Computed values

The point defect $\mathrm{Mg_{In}}$ in indium monophosphide was studied in hybrid DFT (HSE06), where its distance from the Mg atom to its nearest neighbour, P (charge -1) equals 2.51 Å and its displacement of the Mg atom from the lattice site (charge -1) equals 0.05 Å. The point defect $\mathrm{Mg_{i}}$ in zinc-blende aluminum monophosphide (space group F$\bar{4}$3m, no. 216) was studied in DD-RSH-CAM (remark: this charge state isn't settled), where its distance from the Mg atom to its nearest neighbour, P (charge +2) equals 2.42 Å and its distance from the Mg atom to its nearest neighbour, Al (charge 0) equals 2.59 Å.